DFT results

We ran DFT (LDA) on a freestanding sheet of NaO4TiW (#156) (2 ML) and found that its total magnetic moment per atom is 0.09 μ_B/atom.